Calculated properties

| formula | space group | case | method | result |
|---|---|---|---|---|
| Al2NP | P3m1, trigonal | (0001) biaxial strain, ε = -3% | B3LYP | calculated min. direct gap 0.412 eV |
| cubic CsPbF3 | Pm-3m | +2% biaxial strain in the (001) plane, other dimensions held | MACE-MPA-0 (machine-learned potential) | ΔE vs. the undeformed cell 5.379 meV atom⁻¹; average in-plane stress (tensile positive) 1.732 GPa |
| ReS4Zn | P2/m, monoclinic | - | DFT (PBE) | near-Fermi-level density of states (DOS, window half-width ≈ 0.2 eV) 0.472 states/eV per atom |
| ordered HfGe0.5Si0.5O4 | Cmm2, orthorhombic | - | DFT (PBEsol) | electron effective mass m* 0.61 mₑ |
| Cu2Pt | P-3m1, trigonal | (0001) biaxial strain, ε = +1.5% | PET-MAD-S 1.6 (machine-learned potential) | ΔE vs. the undeformed cell 5.685 meV atom⁻¹; average in-plane stress (tensile positive) 4.526 GPa |
| rhombohedral KNbO3 | R3m | +2% uniaxial strain along [0001], other dimensions held | HSE06@PBE | calculated E_gap 4.4 eV |
| HfNbO4 | P-4m2, tetragonal | - | DFT (PBEsol) | bulk elastic modulus 212 GPa |
| Pb3ZrTi2O9 | Cmmm | - | mBJ | calculated E_gap 2.8 eV |
| F12Mn3Rb4Zn | Im-3m, cubic | - | PBE+U | largest single-site spin moment (m_max) 4.670 μ_B |
| Ba3O9TiZr2 | P4/mmm, tetragonal | - | DFT (PBEsol) | electron effective mass m* 0.69 mₑ |
| ReS4V | - | freestanding sheet, +1.5% uniaxial strain along the shortest lattice vector | DFT (r2SCAN) | valence band maximum below the vacuum level 5.8 eV |
| MoN5Ta2W2 | C2, monoclinic | - | DFT (PBEsol) | formation energy per atom -0.8 eV/atom |